Simulation summary

1. tetragonal CdSn4Se5 [I4/m]: PET-MAD-S 1.6 (machine-learned potential) lowest optical phonon frequency at Γ (imaginary shown as negative) -44.21 1/cm
2. cubic Ca2AgIn [Fm-3m]: MACE-MPA-0 (machine-learned potential) lowest optical phonon frequency at Γ (imaginary shown as negative) 41.94 1/cm
3. GaAl3N3Sb [P3m1]: rVV10 lowest optical phonon frequency at Γ (imaginary shown as negative) 39.58 1/cm
4. tetragonal BPSe4 [I-4]: DFT (PBEsol) lowest optical phonon frequency at Γ (imaginary shown as negative) 71.17 1/cm
5. SnGeSeTe [R3m]: DFT (PBEsol) lowest optical phonon frequency at Γ (imaginary shown as negative) 68.51 1/cm
6. tetragonal Nb5Pt4Cu [P4/mmm]: DFT (PBEsol) lowest optical phonon frequency at Γ (imaginary shown as negative) 48.52 1/cm
7. tetragonal LaPdGeP [P4/nmm]: DFT (PBEsol) lowest optical phonon frequency at Γ (imaginary shown as negative) 57.60 1/cm
8. tetragonal FeNi5 [P4/mmm]: DFT (PBEsol) lowest optical phonon frequency at Γ (imaginary shown as negative) 115.5 1/cm
9. tetragonal MnCo3Ga4 [P4/mmm]: DFT (r2SCAN) (remark: doubtful) lowest optical phonon frequency at Γ (imaginary shown as negative) 85.32 1/cm
10. tetragonal TiTaMoAl [P4mm]: DFT (PBEsol) lowest optical phonon frequency at Γ (imaginary shown as negative) 137.6 1/cm
11. Sc5AsTe5 [C2/m]: DFT (PBEsol) lowest optical phonon frequency at Γ (imaginary shown as negative) 57.39 1/cm
12. trigonal MgYCuP2 [P3m1]: DFT (PBEsol) lowest optical phonon frequency at Γ (imaginary shown as negative) 102.1 1/cm
13. RhAuGa3 [C2/m]: PET-MAD-S 1.6 (machine-learned potential) (remark: doubtful) lowest optical phonon frequency at Γ (imaginary shown as negative) 23.53 1/cm
14. Y3Ru2Au [P4/mmm]: DFT (PBEsol) lowest optical phonon frequency at Γ (imaginary shown as negative) 58.12 1/cm
15. monoclinic InGa3AsSb3 [Cm]: PET-MAD-S 1.6 (machine-learned potential) lowest optical phonon frequency at Γ (imaginary shown as negative) 28.62 1/cm
16. Ba2NiZn [R3m]: WC lowest optical phonon frequency at Γ (imaginary shown as negative) 43.58 1/cm
17. rhombohedral Mg3Au2Ag2 [R-3m]: EAM (force field) lowest optical phonon frequency at Γ (imaginary shown as negative) 59.14 1/cm
18. monoclinic InAlPSb [Cc]: PET-OMat-S (machine-learned potential) lowest optical phonon frequency at Γ (imaginary shown as negative) 58.65 1/cm
19. tetragonal La6AgGa [I4/mmm]: PET-OMat-S (machine-learned potential) lowest optical phonon frequency at Γ (imaginary shown as negative) 48.49 1/cm
20. tetragonal WRhPt [I4mm]: PET-OMat-S (machine-learned potential) lowest optical phonon frequency at Γ (imaginary shown as negative) 107.5 1/cm
21. orthorhombic KNaC2 [Pnma]: PET-OMAD-S (machine-learned potential) lowest optical phonon frequency at Γ (imaginary shown as negative) 77.50 1/cm
22. orthorhombic LaGaSe2 [Pmc2_1]: PET-OMat-S (machine-learned potential) lowest optical phonon frequency at Γ (imaginary shown as negative) 61.27 1/cm
23. monoclinic PdP2S6 [C2]: PET-MAD-S 1.6+D3(BJ) (machine-learned potential) lowest optical phonon frequency at Γ (imaginary shown as negative) 106.4 1/cm
24. monoclinic TiSbSe4 [C2/m]: DFT (LDA) lowest optical phonon frequency at Γ (imaginary shown as negative) 57.17 1/cm